Computed values

1. InGaZnO4 (amorphous), O atom (bonded to 1 In, 1 Ga and 1 Zn; 3.85 Å from the defect) at an O vacancy holding two H (charge 0; as two H on metals; the missing O was bonded to 2 In and 1 Zn; nearest metals In at 2.0 Å, In at 2.4 Å, Zn at 3.2 Å, Ga at 3.3 Å and Ga at 3.6 Å): r2SCAN meta-GGA (remark: not checked against measurements; a learned potential made the glass; with the core hole its sign may differ) O 1s XPS binding energy shift (initial-state approximation) referenced to the mean of all O sites in the defect-free film -0.23 eV, defect-induced initial-state shift in the O 1s binding energy of the same atom 0.02 eV